Calculated properties

Crystal, Symmetry, Theory, K_0 [GPa]
Co4NiCu2, R3m, EAM (force field), 156